Simulation summary

When tetragonal (P42/nmc) HfO2 with Gd on 6.25% of the cation sites and F on 3.12% of the anion sites (stress-free, one quasi-random Hf30Gd2O62F2 cell) is calculated with PBEsol (remark: the same calculation in r2SCAN+rVV10 missed its lab check), the ΔE vs. Pca2_1 is 62.3 meV per formula unit.